Calculated properties

polar orthorhombic HfO2 (space group 29) with cation-site La at 12.5% and compensating O vacancies on 3.12% of the O sublattice, (001)-oriented film at +2% biaxial strain, single Hf28La4O62 special quasirandom structure by r²SCAN+rVV10 (remark: the polar phase is strongly distorted) → Q_Bader(La), mean 2.16 e, Q_Bader(Hf), mean 2.72 e, Q_Bader(O), mean -1.37 e
reaction Ni(acac)2* → Ni(CH3C(O)CHC(CH2)O)(acac)* + H* on Ni/Si-terminated NiSi(111) precovered with 3.9 CH3 per nm², 1.54 nm² cell, acac: acetylacetonate by rev-vdW-DF2 (remark: this method missed its lab check on clean surfaces' barriers) → intrinsic activation energy of the surface step, from the adsorbed reactant 1.15 eV
hydroxylated (001) face of anatase-phase TiO2 bearing 4.7 terminal OH groups per square nanometer, surface Ti atom (bonded to 4 O, and to O of the adsorbate; 1.5 Å below the adsorbate-free surface's top heavy atom) beside the adsorbed product of the step OH* + EtOH → OEt* + H2O, at a coverage of 0.78/nm² by r²SCAN on r²SCAN+rVV10 geometries (remark: the real surface's full reconstruction is left out; the product may have lower forms) → Bader charge on Ti in the ground state 2.27 e, final-state Bader charge of Ti, including the core-hole charge 2.07 e
unmodified iridium (111), ordered monolayer of the carboxylic acid C12H24O2 (R-COOH → RCOO* + ½ H2, R = undecyl), 4.49 molecules/nm², 2 per cell by r²SCAN+rVV10 on rev-vdW-DF2 geometries (remark: not checked against measurements) → work function of the bare surface 5.64 eV
clean RuAl(110) slab, etch step CH3Cl(g) → CH3 (on 1 Al and 2 Ru) + Cl (on 2 Ru) (CH3Cl breaking its C-Cl bond), periodic surface cell, 1.00 nm² in area by r²SCAN+rVV10 (remark: its electronic state is in doubt; r2SCAN+rVV10's magnetism here may be an artefact) → ZPE correction to the reaction energy (separated reactants → product) -0.08 eV
a-In-Zn-O (cation ratio In:Zn = 2:1), In atom (bonded to 6 O; 3.70 Å from the defect) at interstitial H (charge -1; as a hydroxyl; nearest metals Zn at 2.5 Å, Zn at 2.7 Å, In at 2.7 Å, In at 3.0 Å and In at 3.0 Å) by HSE06 on r²SCAN geometries (remark: such values missed their lab check, which had only other elements; a learned potential made the glass; the structure isn't a minimum in HSE06; it may ionize in a larger cell; metals trap two of the electrons, and in HSE06 such forms are almost never as stable as charge +1; includes a lasting rearrangement of the glass; the sign means little, as η is near 1) → C_Q(¹¹⁵In) -139 MHz
reaction Cu(P(CH3)3)(Cp)* → Cu(cyclo[CCHCHCHCH])(P(CH3)3)* + H* on Al-terminated θ-CuAl2(001) precovered with 21.9 Cu per nm², slab area 1.83 × 10⁻¹⁴ cm² per cell by RPBE//rev-vdW-DF2 (remark: the layer has a lower arrangement that the search missed; the surface itself rearranges; the layer is metastable) → apparent activation energy relative to the gas-phase reactant 0.74 eV, difference in gas-referenced transition-state energy between the covered and clean surfaces (covered − clean) 0.22 eV
the gas-phase ligand exchange Sn(CH3)4 + SiH2Cl2 → Sn(CH3)3Cl + SiH2ClCH3 by ωB97M-V//ωB97X-D3(BJ) (remark: not checked against measurements; part of the path wasn't followed, so the barrier may be higher) → ΔH‡ (298 K, singlet path, vs. separated reactants) 144.0 kJ mol⁻¹
gas-phase reaction Hf(CH3O)3Cp + SiH(OSiH3)3 → HfH(CH3O)3 + Si(OSiH3)3(cyclo[CHCHCHCHCH]), second reactant: a molecular model of a hydride; surface modeled: silica by r²SCAN-D4//ωB97X-D3(BJ) (remark: not checked against measurements; the saddle lies below the separated products; another of the model's groups binds in the highest saddle, which may lie too low) → ΔH‡ (298 K, singlet path, vs. separated reactants) 90.9 kJ mol⁻¹
amorphous In-Ga-Zn-O (In:Ga:Zn = 3:1:2), O atom (bonded to 2 In and 2 Ga; to 2 In and 1 Ga without the defect; 2.42 Å from the defect) at an O vacancy with one H 2.0 Å away (charge -1; as H on metal; the missing O was bonded to 3 In; the metals nearest to the vacant site are In at 1.7 Å, In at 1.7 Å, In at 2.2 Å, Ga at 3.6 Å and Ga at 3.6 Å) by HSE06 on r²SCAN geometries (remark: such values missed their lab check; a learned potential made the glass; metals trap two of the electrons, and in HSE06 such forms are almost never as stable as charge +1; the sign means little, as η is near 1) → C_Q(¹⁷O) -2.36 MHz
an O vacancy with added N near the interface of orthorhombic Hf0.5Zr0.5O2(100) on amorphous SiO2, 0.3 Å into the orthorhombic Hf0.5Zr0.5O2 from interface 1 by r2SCAN (remark: one site in one model; a metastable level in HSE06; the passivant doesn't stay bonded at the defect; includes a wider rearrangement of the stack; its depth differs with its charge; the same calculation in HSE06 missed its lab check) → defect charge transition energy (+5/+4) above the valence band edge of orthorhombic Hf0.5Zr0.5O2 1.23 eV
α-cristobalite SiO2(101) slab with 4.9 single Si–OH groups per square nanometer of surface, reaction O-H* + SiHMe3 → O-SiMe3* + H2 (first ligand exchange), simulation box cross-sectional area: 1.63 nm2 by transition-state theory on rev-vdW-DF2//r²SCAN+rVV10 (remark: r2SCAN+rVV10 missed its lab check on barriers) → decadic logarithm of the unimolecular rate constant (s⁻¹) for reaction of the adsorbed complex at 300 °C -0.9, decadic logarithm of the unimolecular rate constant (s⁻¹) for reaction of the adsorbed complex at 400 °C 1.0
4H-carborundum [P6_3mc], complex of the silicon vacancy and a boron-on-carbon substitution, hk configuration, Si(h) and C(k) sites, total magnetic moment 2 μ_B for q = -1 and 1 μ_B for q = -2 by r2SCAN (remark: the same atoms are lower as another defect; from an extrapolated curve; such barriers missed their lab check, and real ones can be far lower) → classical activation energy for electron capture at charge -1, from the CC diagram 0.11 eV
rocksalt lead monoselenide [Fm-3m], interstitial silicon by r²SCAN+rVV10 → nearest-neighbour Si–Se distance, charge state +4 2.28 Å, nearest-neighbour Si–Se distance, charge state +2 2.30 Å
adsorbate-free rutile-type SnO2(110), ligand transfer O* + NbCl5 → O-NbCl4* + Cl*, which hands Cl to a top Sn atom (originally bonded to 5 O), periodic surface cell, 1.29 nm² in area by r²SCAN+rVV10 (remark: not checked against measurements; no saddle was found; sensitive to the slab's thickness) → activation energy from the initial state 0.00 eV
Ge(001)-(2×1)-Cl surface, neutral Bi atom on Ge's site, slab model with a 1.28 nm² lateral cell by rev-vdW-DF2//r²SCAN+rVV10 (remark: r2SCAN+rVV10 missed its lab check; includes a rearrangement of the surface; other bonds change too; the dopant has lost some of that site's bonds) → segregation energy from the ninth to the top atomic layer, negative if favourable -0.91 eV
InGaZnO4 (amorphous), one Kr atom, min.-energy site, 1 cell, d(center–nearest atom) = 1.2 Å in pristine glass, min. contact d(Kr···O) = 2.70 Å by rev-vdW-DF2 on r²SCAN+rVV10 geometries (remark: not checked against measurements; a learned potential made the glass; bonds of the glass change) → ΔE_sol (free gas → dissolved state, negative if exothermic) 2.15 eV
ZrO2/SiO2/(001) Si heterostructure, Si atom (bonded to 1 H at 1.58 Å and 3 Si at 2.35 to 2.39 Å; bonded to the added H; 1.9 Å into the Si from the Si/SiO2 interface at the channel's upper face) at interstitial H (charge +1; 0.9 Å into the Si from the Si/SiO2 interface at the channel's upper face) in a stack by HSE06 ΔSCF (remark: atoms' shifts narrowly missed their lab check; one small model of the interface; the frozen core made Si's shifts 12% too large in test molecules) → ΔBE(Si 2p) vs. the interior mean of defect-free Si 1.16 eV
intermediate of the gas-phase ligand exchange Ni(acac)2 + Al(CH3)2Cl → Ni(acac)Cl + Al(acac)(CH3)2, triplet, with both the old and the new bonds; acac: acetylacetonate by r²SCAN-D4//ωB97X-D3(BJ) (remark: not checked against measurements; a ground state's spin is unsure) → H − H(separated reactants) at 298 K -153.5 kJ mol⁻¹
GeSe2 (amorphous), reaction Ge-Se + HF → Ge-F + H-Se of one molecule with one Ge-Se bond, at a typical Ge–Se–Ge linkage of 80°, breaking bond 2.38 Å, target Ge bonded to 4 Se, leaving Se to 2 Ge by PBE0-D3(BJ) on r²SCAN+rVV10 geometries (remark: not checked against measurements; a learned potential made the glass) → E(pre-reaction complex) − E(empty glass) − E(free molecule) -0.29 eV
a shorted capacitor of wurtzite AlN (0001) between MoSi2(110) electrodes, 8 cation planes thick, tetragonal MoSi2 strained to fit the film, abrupt single-domain model, polarized from bottom to top, with one N vacancy in the outermost layer at the top interface, one per 75 Å², neutral cell by LDA on r²SCAN+rVV10 geometries (remark: not checked against measurements; an electrode reconstructed) → defect formation energy of the vacancy (chemical potential from N2 at 0 K, no correction applied) 3.73 eV
SiO2/Si(110), Si atom (bonded to 3 Si at 2.36 to 2.51 Å; 2.1 Å from the defect's centre; 8.9 Å into the Si from the interface) at a Si vacancy (charge 0; 8.6 Å into the Si from the interface) in a stack by HSE06 (remark: one small model of the interface) → net charge on Si from ground-state IAO population analysis -0.02 e
the reaction AlClF2* → AlClF* + F* on Al-terminated D023-ZrAl3(110) by RPBE//rev-vdW-DF2 → intrinsic activation energy of the surface step, from the adsorbed reactant 0.45 eV, apparent activation energy relative to the gas-phase reactant -1.23 eV
free-standing (110) slab of nonpolar orthorhombic (Pbcn) Hf0.5Zr0.5O2 with 4 cation layers, indices defined for lattice constants 5.0, 5.7, 5.2 Å, hafnium and zirconium occupying alternate planes, double-sided adsorption with 3 H2O per side in a 39 Å² cell by r²SCAN+rVV10 (remark: not checked against measurements; it may have no barrier to the lower form; some molecules are loosely bound and turn easily; sensitive to the arrangement of H; only metastable) → ⟨d(H2O–cation)⟩ for H2O bound to 1 cation (lower-vacuum-level surface) 2.37 Å, mean QTAIM charge of H2O bonded to 1 cation at the surface with the lower vacuum energy level -0.01 e
W(110) slab with a p(2×1) array of O adatoms in threefold-coordinated hollows (½ monolayer), surface W atom (bonded to O and 10 W, and to Cl of the adsorbate; 1.2 Å below the adsorbate-free surface's top heavy atom; one of 3 alike) beside the adsorbed product of the step HfCl4 → HfCl3* + Cl*, at a coverage of 0.88/nm² by r²SCAN+rVV10 (remark: the product may have lower forms) → tungsten–oxygen bond length 2.07 Å, W-W bond length (min) 2.64 Å, d_max(W–W) 3.24 Å, interatomic distance of the W-Cl bond (substrate to adsorbate) 2.65 Å
HfO2/Si(001), O atom (bonded to 2 Si at 1.72 to 1.77 Å and 1 Hf at 2.49 Å; 2.3 Å from the defect's centre; 0.6 Å into the amorphous HfO2 from the interface) at an O vacancy (charge 0; 1.0 Å into the amorphous HfO2 from the interface) in a stack by PBEsol ΔSCF on HSE06 geometries (remark: atoms' shifts narrowly missed their lab check; one small model of the interface) → O 1s XPS peak shift toward higher binding energy from the average position inside the amorphous HfO2 before the defect is introduced 1.13 eV, O 1s ΔBE (initial-state part, ref. mean BE inside a-HfO2 without the defect) 1.32 eV, screening contribution to the O 1s binding-energy shift with respect to the average inside the a-HfO2 without the defect -0.19 eV
H interstitial near the interface between HfO2 and Ga-terminated GaAs(001), 2.5 Å into the GaAs from interface 2, the lower cation-terminated (001) face of GaAs against HfO2, bonded to 1 As at charge +1, bonded to 1 Ga at charge -1 by r2SCAN (remark: one site in one model; shallow levels aren't counted; its depth differs with its charge) → stable defect charge at E_F − E_V = 0, with E_V that of GaAs 1 e, charge state with the lowest formation energy for E_F at the CBM of GaAs -1 e
the gas-phase reaction MoH2Cp2 + Si(OH)3(Si(OH)3) → MoH(Si(OH)3)Cp2 + SiH(OH)3, second reactant: a molecular model of an oxygen vacancy, which is an Si-Si bond; surface modeled: silica by ωB97M-V//ωB97X-D3(BJ) (remark: not checked against measurements) → enthalpy change from reactants to products at 298 K -62.8 kJ mol⁻¹, Gibbs free energy change for the reaction at 100 °C and 1 bar -64.1 kJ mol⁻¹, Gibbs free energy change for the reaction at 200 °C and 1 bar -64.6 kJ mol⁻¹, Gibbs free energy change for the reaction at 300 °C and 1 bar -65.1 kJ mol⁻¹, Gibbs free energy change for the reaction at 400 °C and 1 bar -65.5 kJ mol⁻¹
intermediate of the gas-phase ligand exchange Cu(iPr-amd) + Al(N(CH3)2)3 → Cu(N(CH3)2) + Al(N(CH3)2)2(iPr-amd), singlet, with both the old and the new bonds; iPr-amd: N,N'-diisopropylacetamidinate by PW6B95-D3(BJ)//ωB97X-D3(BJ) (remark: not checked against measurements) → H − H(separated reactants) at 298 K -251.5 kJ mol⁻¹
Si3H8* + F* → SiH3SiH2SiH2* + HF* on Mo3Si(110) (Si termination, precovered with 14.8 F per nm²), slab area 1.35 × 10⁻¹⁴ cm² per cell by harmonic transition-state theory on rev-vdW-DF2 (remark: this method missed its lab check on clean surfaces' barriers; the surface itself rearranges; the layer rearranges into a lower form than its reference; it may split as it lands; the layer has a lower arrangement that the search missed; the barrier may be too high, as the path starts above the reactants' lowest state; the layer rearranges into a higher form than its reference, and a lower one may exist; may include a further rebuilding of the surface) → log10 of the forward rate constant in site⁻¹ s⁻¹ at 200 °C and unit coverages -15.0, log10 of the forward rate constant in site⁻¹ s⁻¹ at 300 °C and unit coverages -10.6, log10 of the forward rate constant in site⁻¹ s⁻¹ at 400 °C and unit coverages -7.5
reaction MoCp(CO)2(NO)* + H* → Mo(CO)2(NO)* + CpH* on Mo(321) precovered with 10.8 H per nm², slab area 1.67 × 10⁻¹⁴ cm² per cell by harmonic transition-state theory on optB88-vdW//rev-vdW-DF2 (remark: the same calculation in rev-vdW-DF2 missed its lab check on clean surfaces' barriers; an adsorbed state may be short-lived; the layer rearranges into a higher form than its reference, and a lower one may exist; only an estimate, as no saddle converged; may be too fast, as any rise to the separated fragments isn't counted; further bonds break past the saddle) → log10 of the forward rate constant in site⁻¹ s⁻¹ at 200 °C and unit coverages -14.5, log10 of the forward rate constant in site⁻¹ s⁻¹ at 300 °C and unit coverages -9.3, log10 of the forward rate constant in site⁻¹ s⁻¹ at 400 °C and unit coverages -5.7
the reactant complex of the gas-phase abstraction CoH(PF3)4 + CH3 → Co(PF3)4 + CH4, doublet by r²SCAN-D4//ωB97X-D3(BJ) (remark: not checked against measurements) → H − H(separated reactants) at 298 K -6.5 kJ mol⁻¹